Computed values

RuAs2Te in P-1
functional: hybrid DFT (HSE06)
theoretical energy band gap: 0.50 eV

CsK₂AsO₄ in I4̄2m, no. 121
functional: hybrid DFT (HSE06)
theoretical energy band gap: 5.24 eV

Na2BaTi2Si4O14 in Ima2
functional: hybrid DFT (HSE06)
theoretical energy band gap: 5.33 eV

Ba₃Hf₂O₇ in I4/mmm, no. 139
functional: HSE06+D3
theoretical energy band gap: 5.21 eV

Rb3YF6 in Fm-3m
functional: DFT (PBE)
theoretical energy band gap: 5.77 eV

Li₆OF₄ in R3̄m, no. 166
functional: DD-r²SCANH
theoretical energy band gap: 9.75 eV

CsAg in Fm-3m
functional: hybrid DFT (HSE06)
theoretical energy band gap: 1.35 eV

MgBeF₄ in I4₁/amd, no. 141
functional: DFT (r2SCAN)
theoretical energy band gap: 8.94 eV

Ga₂S₃ in C2/m, no. 12
functional: hybrid DFT (HSE06)
theoretical energy band gap: 1.60 eV
expt.: Ga2S3 (α): optical gap 3.42 eV (77 K)

InCl in Pnma
functional: DFT (PBE)
theoretical energy band gap: 1.44 eV

CuNi₃MnO₅ in Cm, no. 8
functional: r²SCAN+U
theoretical energy band gap: 0.87 eV

BaB₂O₄ in P2₁/c, no. 14
functional: DFT (r2SCAN)
theoretical energy band gap: 5.91 eV
expt.: BaB2O4 (β, R3c): band gap 6.24 eV (single crystal, 298 K, indirect, optical absorption edge)

Li₃CuO₂ in Ibam, no. 72
functional: hybrid DFT (HSE06)
theoretical energy band gap: 3.14 eV

RhSbO4 in Cmmm
functional: hybrid DFT (HSE06)
theoretical energy band gap: 1.03 eV

Rb2In3Br9 in P-3m1
functional: hybrid DFT (HSE06)
theoretical energy band gap: 1.84 eV

LuCu₅S₄ in R3m, no. 160
functional: hybrid DFT (HSE06)
theoretical energy band gap: 1.32 eV

CuI in Pmm2, no. 25
functional: hybrid DFT (HSE06)
theoretical energy band gap: 1.81 eV
expt.: CuI (F-43m): band gap 3.0 eV (approximate)

K₂MgSn in Cmcm, no. 63
functional: hybrid DFT (HSE06)
theoretical energy band gap: 0.45 eV

Na3PdH5 in P4/mbm
functional: hybrid DFT (HSE06)
theoretical energy band gap: 3.42 eV

Hf₃Rh₃BiSb₂ in P3m1, no. 156
functional: hybrid DFT (HSE06)
theoretical energy band gap: 1.38 eV

FeSbO₄ in I4₁md, no. 109
functional: hybrid DFT (HSE06)
theoretical energy band gap: 2.79 eV

TlPbLaSe₆ in I422, no. 97
functional: hybrid DFT (HSE06)
theoretical energy band gap: 1.05 eV

Cs₂RbAuGe₄ in Pmn2₁, no. 31
functional: r²SCAN+rVV10
theoretical energy band gap: 1.09 eV

Sr(BF₄)F in P2₁, no. 4
functional: DFT (r2SCAN)
theoretical energy band gap: 8.00 eV